First-principles data

amorphous P10As5Te50S35
functional: r2SCAN+rVV10
remark: a learned potential made the glass
constant-volume specific heat (harmonic approximation, 100 K): 0.205 J g⁻¹ K⁻¹
constant-volume specific heat (harmonic approximation, 150 K): 0.240 J g⁻¹ K⁻¹
constant-volume specific heat (harmonic approximation, 200 K): 0.260 J g⁻¹ K⁻¹
constant-volume specific heat (harmonic approximation, 250 K): 0.273 J g⁻¹ K⁻¹
constant-volume specific heat (harmonic approximation, 300 K): 0.281 J g⁻¹ K⁻¹
constant-volume specific heat (harmonic approximation, 400 K): 0.290 J g⁻¹ K⁻¹

amorphous Ti43Nb36Ta21 oxide
functional: r2SCAN+rVV10
remark: a learned potential made the glass
constant-volume specific heat (harmonic approximation, 500 K): 0.559 J g⁻¹ K⁻¹
constant-volume specific heat (harmonic approximation, 600 K): 0.580 J g⁻¹ K⁻¹

amorphous Si79H21 at 2.302 g/cm³
functional: r2SCAN+rVV10
remark: a learned potential made the glass
constant-volume specific heat (harmonic approximation, 500 K): 0.933 J g⁻¹ K⁻¹
constant-volume specific heat (harmonic approximation, 600 K): 0.970 J g⁻¹ K⁻¹

La-doped HfO2 glass (18 cation % La)
functional: r2SCAN+rVV10
remark: a learned potential made the glass
constant-volume specific heat (harmonic approximation, 500 K): 0.324 J g⁻¹ K⁻¹
constant-volume specific heat (harmonic approximation, 600 K): 0.334 J g⁻¹ K⁻¹

cobalt-zirconium glass (82 at.% Co and 18 at.% Zr)
functional: r2SCAN meta-GGA
remark: a learned potential made the glass
constant-volume specific heat (harmonic approximation, 500 K): 0.376 J g⁻¹ K⁻¹
constant-volume specific heat (harmonic approximation, 600 K): 0.379 J g⁻¹ K⁻¹

amorphous Fe55B19P18Zr8
functional: r2SCAN meta-GGA
remark: a learned potential made the glass
constant-volume specific heat (harmonic approximation, 100 K): 0.233 J g⁻¹ K⁻¹
constant-volume specific heat (harmonic approximation, 150 K): 0.333 J g⁻¹ K⁻¹
constant-volume specific heat (harmonic approximation, 200 K): 0.395 J g⁻¹ K⁻¹
constant-volume specific heat (harmonic approximation, 250 K): 0.435 J g⁻¹ K⁻¹
constant-volume specific heat (harmonic approximation, 300 K): 0.461 J g⁻¹ K⁻¹
constant-volume specific heat (harmonic approximation, 400 K): 0.492 J g⁻¹ K⁻¹

Si21.4La7.5B6.8O64.3 glass
functional: r2SCAN+rVV10
remark: a learned potential made the glass
constant-volume specific heat (harmonic approximation, 500 K): 0.723 J g⁻¹ K⁻¹
constant-volume specific heat (harmonic approximation, 600 K): 0.767 J g⁻¹ K⁻¹

amorphous Si84Al16 oxide
functional: r2SCAN+rVV10
remark: a learned potential made the glass
constant-volume specific heat (harmonic approximation, 100 K): 0.263 J g⁻¹ K⁻¹
constant-volume specific heat (harmonic approximation, 150 K): 0.416 J g⁻¹ K⁻¹
constant-volume specific heat (harmonic approximation, 200 K): 0.544 J g⁻¹ K⁻¹
constant-volume specific heat (harmonic approximation, 250 K): 0.652 J g⁻¹ K⁻¹
constant-volume specific heat (harmonic approximation, 300 K): 0.743 J g⁻¹ K⁻¹
constant-volume specific heat (harmonic approximation, 400 K): 0.882 J g⁻¹ K⁻¹

cobalt-molybdenum-phosphorus glass (69 at.% Co, 7 at.% Mo and 24 at.% P)
functional: r2SCAN meta-GGA
remark: a learned potential made the glass
constant-volume specific heat (harmonic approximation, 500 K): 0.436 J g⁻¹ K⁻¹
constant-volume specific heat (harmonic approximation, 600 K): 0.442 J g⁻¹ K⁻¹

cobalt-iron-boron glass (38 at.% Co, 38 at.% Fe and 24 at.% B)
functional: r2SCAN meta-GGA
remark: a learned potential made the glass
constant-volume specific heat (harmonic approximation, 500 K): 0.506 J g⁻¹ K⁻¹
constant-volume specific heat (harmonic approximation, 600 K): 0.516 J g⁻¹ K⁻¹

amorphous Fe86B14
functional: r2SCAN meta-GGA
remark: a learned potential made the glass
constant-volume specific heat (harmonic approximation, 100 K): 0.237 J g⁻¹ K⁻¹
constant-volume specific heat (harmonic approximation, 150 K): 0.333 J g⁻¹ K⁻¹
constant-volume specific heat (harmonic approximation, 200 K): 0.388 J g⁻¹ K⁻¹
constant-volume specific heat (harmonic approximation, 250 K): 0.421 J g⁻¹ K⁻¹
constant-volume specific heat (harmonic approximation, 300 K): 0.443 J g⁻¹ K⁻¹
constant-volume specific heat (harmonic approximation, 400 K): 0.467 J g⁻¹ K⁻¹

germanium-arsenic-selenium-sulfur glass (27 at.% Ge, 27 at.% As, 20 at.% Se and 26 at.% S)
functional: r2SCAN+rVV10
remark: a learned potential made the glass
constant-volume specific heat (harmonic approximation, 500 K): 0.379 J g⁻¹ K⁻¹
constant-volume specific heat (harmonic approximation, 600 K): 0.382 J g⁻¹ K⁻¹

Al21.1B16.8Si5.2O37.1N20 glass
functional: r2SCAN+rVV10
remark: a learned potential made the glass
constant-volume specific heat (harmonic approximation, 500 K): 1.08 J g⁻¹ K⁻¹
constant-volume specific heat (harmonic approximation, 600 K): 1.16 J g⁻¹ K⁻¹

Ba-doped HfO2 glass (15 cation % Ba)
functional: r2SCAN+rVV10
remark: a learned potential made the glass
constant-volume specific heat (harmonic approximation, 100 K): 0.124 J g⁻¹ K⁻¹
constant-volume specific heat (harmonic approximation, 150 K): 0.177 J g⁻¹ K⁻¹
constant-volume specific heat (harmonic approximation, 200 K): 0.219 J g⁻¹ K⁻¹
constant-volume specific heat (harmonic approximation, 250 K): 0.250 J g⁻¹ K⁻¹
constant-volume specific heat (harmonic approximation, 300 K): 0.273 J g⁻¹ K⁻¹
constant-volume specific heat (harmonic approximation, 400 K): 0.301 J g⁻¹ K⁻¹

iron-tantalum-boron glass (75 at.% Fe, 7 at.% Ta and 18 at.% B)
functional: r2SCAN meta-GGA
remark: a learned potential made the glass
constant-volume specific heat (harmonic approximation, 100 K): 0.203 J g⁻¹ K⁻¹
constant-volume specific heat (harmonic approximation, 150 K): 0.284 J g⁻¹ K⁻¹
constant-volume specific heat (harmonic approximation, 200 K): 0.332 J g⁻¹ K⁻¹
constant-volume specific heat (harmonic approximation, 250 K): 0.362 J g⁻¹ K⁻¹
constant-volume specific heat (harmonic approximation, 300 K): 0.381 J g⁻¹ K⁻¹
constant-volume specific heat (harmonic approximation, 400 K): 0.403 J g⁻¹ K⁻¹

arsenic-tellurium glass (41 at.% As and 59 at.% Te)
functional: r2SCAN+rVV10
remark: a learned potential made the glass
constant-volume specific heat (harmonic approximation, 500 K): 0.233 J g⁻¹ K⁻¹
constant-volume specific heat (harmonic approximation, 600 K): 0.233 J g⁻¹ K⁻¹

iron-zirconium-gallium-molybdenum glass (66 at.% Fe, 17 at.% Zr, 10 at.% Ga and 7 at.% Mo)
functional: r2SCAN meta-GGA
remark: a learned potential made the glass
constant-volume specific heat (harmonic approximation, 100 K): 0.228 J g⁻¹ K⁻¹
constant-volume specific heat (harmonic approximation, 150 K): 0.294 J g⁻¹ K⁻¹
constant-volume specific heat (harmonic approximation, 200 K): 0.326 J g⁻¹ K⁻¹
constant-volume specific heat (harmonic approximation, 250 K): 0.343 J g⁻¹ K⁻¹
constant-volume specific heat (harmonic approximation, 300 K): 0.353 J g⁻¹ K⁻¹
constant-volume specific heat (harmonic approximation, 400 K): 0.363 J g⁻¹ K⁻¹

iron-platinum-silicon-boron glass (63 at.% Fe, 15 at.% Pt, 12 at.% Si and 10 at.% B)
functional: r2SCAN meta-GGA
remark: a learned potential made the glass
constant-volume specific heat (harmonic approximation, 500 K): 0.346 J g⁻¹ K⁻¹
constant-volume specific heat (harmonic approximation, 600 K): 0.351 J g⁻¹ K⁻¹

amorphous Co87B13
functional: r2SCAN meta-GGA
remark: a learned potential made the glass
constant-volume specific heat (harmonic approximation, 500 K): 0.450 J g⁻¹ K⁻¹
constant-volume specific heat (harmonic approximation, 600 K): 0.457 J g⁻¹ K⁻¹

IGZO glass (Zn:In:Ga = 43:30:27)
functional: r2SCAN+rVV10
remark: a learned potential made the glass
constant-volume specific heat (harmonic approximation, 500 K): 0.507 J g⁻¹ K⁻¹
constant-volume specific heat (harmonic approximation, 600 K): 0.522 J g⁻¹ K⁻¹

amorphous Hf70Zn30 oxide
functional: r2SCAN+rVV10
remark: a learned potential made the glass
constant-volume specific heat (harmonic approximation, 100 K): 0.134 J g⁻¹ K⁻¹
constant-volume specific heat (harmonic approximation, 150 K): 0.195 J g⁻¹ K⁻¹
constant-volume specific heat (harmonic approximation, 200 K): 0.242 J g⁻¹ K⁻¹
constant-volume specific heat (harmonic approximation, 250 K): 0.277 J g⁻¹ K⁻¹
constant-volume specific heat (harmonic approximation, 300 K): 0.303 J g⁻¹ K⁻¹
constant-volume specific heat (harmonic approximation, 400 K): 0.335 J g⁻¹ K⁻¹

amorphous La31Zr31Y20Ta18 oxide
functional: r2SCAN+rVV10
remark: a learned potential made the glass
constant-volume specific heat (harmonic approximation, 100 K): 0.165 J g⁻¹ K⁻¹
constant-volume specific heat (harmonic approximation, 150 K): 0.242 J g⁻¹ K⁻¹
constant-volume specific heat (harmonic approximation, 200 K): 0.300 J g⁻¹ K⁻¹
constant-volume specific heat (harmonic approximation, 250 K): 0.341 J g⁻¹ K⁻¹
constant-volume specific heat (harmonic approximation, 300 K): 0.370 J g⁻¹ K⁻¹
constant-volume specific heat (harmonic approximation, 400 K): 0.406 J g⁻¹ K⁻¹

nickel-platinum-phosphorus glass (44 at.% Ni, 31 at.% Pt and 25 at.% P)
functional: r2SCAN meta-GGA
remark: a learned potential made the glass
constant-volume specific heat (harmonic approximation, 500 K): 0.257 J g⁻¹ K⁻¹
constant-volume specific heat (harmonic approximation, 600 K): 0.259 J g⁻¹ K⁻¹

amorphous Si80Al20 oxynitride with 80% N
functional: r2SCAN+rVV10
remark: a learned potential made the glass
constant-volume specific heat (harmonic approximation, 500 K): 0.965 J g⁻¹ K⁻¹
constant-volume specific heat (harmonic approximation, 600 K): 1.03 J g⁻¹ K⁻¹

Bi17.9Ga15.6Te5.4O61.1 glass
functional: r2SCAN+rVV10
remark: a learned potential made the glass
constant-volume specific heat (harmonic approximation, 100 K): 0.155 J g⁻¹ K⁻¹
constant-volume specific heat (harmonic approximation, 150 K): 0.211 J g⁻¹ K⁻¹
constant-volume specific heat (harmonic approximation, 200 K): 0.252 J g⁻¹ K⁻¹
constant-volume specific heat (harmonic approximation, 250 K): 0.283 J g⁻¹ K⁻¹
constant-volume specific heat (harmonic approximation, 300 K): 0.305 J g⁻¹ K⁻¹
constant-volume specific heat (harmonic approximation, 400 K): 0.333 J g⁻¹ K⁻¹

iron-cobalt-scandium glass (69 at.% Fe, 16 at.% Co and 15 at.% Sc)
functional: r2SCAN meta-GGA
remark: a learned potential made the glass; some cells are partly ordered
constant-volume specific heat (harmonic approximation, 500 K): 0.444 J g⁻¹ K⁻¹
constant-volume specific heat (harmonic approximation, 600 K): 0.447 J g⁻¹ K⁻¹

amorphous Si40Ge21Te39
functional: r2SCAN+rVV10
remark: a learned potential made the glass
constant-volume specific heat (harmonic approximation, 100 K): 0.192 J g⁻¹ K⁻¹
constant-volume specific heat (harmonic approximation, 150 K): 0.239 J g⁻¹ K⁻¹
constant-volume specific heat (harmonic approximation, 200 K): 0.267 J g⁻¹ K⁻¹
constant-volume specific heat (harmonic approximation, 250 K): 0.285 J g⁻¹ K⁻¹
constant-volume specific heat (harmonic approximation, 300 K): 0.296 J g⁻¹ K⁻¹
constant-volume specific heat (harmonic approximation, 400 K): 0.308 J g⁻¹ K⁻¹

Al20.6Zr9.6Hf6.6O63.2 glass
functional: r2SCAN+rVV10
remark: a learned potential made the glass
constant-volume specific heat (harmonic approximation, 500 K): 0.594 J g⁻¹ K⁻¹
constant-volume specific heat (harmonic approximation, 600 K): 0.620 J g⁻¹ K⁻¹

iron-tantalum-boron glass (56 at.% Fe, 20 at.% Ta and 24 at.% B)
functional: r2SCAN meta-GGA
remark: a learned potential made the glass
constant-volume specific heat (harmonic approximation, 500 K): 0.334 J g⁻¹ K⁻¹
constant-volume specific heat (harmonic approximation, 600 K): 0.341 J g⁻¹ K⁻¹

palladium-copper-silicon glass (81 at.% Pd, 5 at.% Cu and 14 at.% Si)
functional: r2SCAN meta-GGA
remark: a learned potential made the glass
constant-volume specific heat (harmonic approximation, 100 K): 0.179 J g⁻¹ K⁻¹
constant-volume specific heat (harmonic approximation, 150 K): 0.218 J g⁻¹ K⁻¹
constant-volume specific heat (harmonic approximation, 200 K): 0.236 J g⁻¹ K⁻¹
constant-volume specific heat (harmonic approximation, 250 K): 0.246 J g⁻¹ K⁻¹
constant-volume specific heat (harmonic approximation, 300 K): 0.252 J g⁻¹ K⁻¹
constant-volume specific heat (harmonic approximation, 400 K): 0.259 J g⁻¹ K⁻¹

amorphous As41Ge22S37
functional: r2SCAN+rVV10
remark: a learned potential made the glass
constant-volume specific heat (harmonic approximation, 500 K): 0.412 J g⁻¹ K⁻¹
constant-volume specific heat (harmonic approximation, 600 K): 0.416 J g⁻¹ K⁻¹

copper-zirconium-zinc-silicon glass (31 at.% Cu, 27 at.% Zr, 26 at.% Zn and 16 at.% Si)
functional: r2SCAN meta-GGA
remark: a learned potential made the glass; some cells are partly ordered
constant-volume specific heat (harmonic approximation, 100 K): 0.236 J g⁻¹ K⁻¹
constant-volume specific heat (harmonic approximation, 150 K): 0.297 J g⁻¹ K⁻¹
constant-volume specific heat (harmonic approximation, 200 K): 0.327 J g⁻¹ K⁻¹
constant-volume specific heat (harmonic approximation, 250 K): 0.344 J g⁻¹ K⁻¹
constant-volume specific heat (harmonic approximation, 300 K): 0.354 J g⁻¹ K⁻¹
constant-volume specific heat (harmonic approximation, 400 K): 0.364 J g⁻¹ K⁻¹